DFT results

- monoclinic Cu2CdGeTe3Se (space group Cm): HSE06+D3 calculated bandgap 0.79 eV
- orthorhombic CrFe2AlB4 (space group Pmmm): r²SCAN formation enthalpy -0.30 eV per atom